formula & symmetry & theory & result \\
\hline
lithium scandium tin germanide Li$_3$Sc$_3$SnGe$_2$ & P$\bar{6}$2m & DFT-r2SCAN & bulk resistivity times mean free path along the axis where the product is largest 95.8 ×10⁻¹⁶ Ω m² \\
copper magnesium zinc oxide CuMg$_{30}$ZnO$_{32}$ & Pmmm & r²SCAN+U & Cu–O nearest-neighbor distance 2.03 Å; Mg–O nearest-neighbor distance 2.05 Å; Zn–O nearest-neighbor distance 2.10 Å \\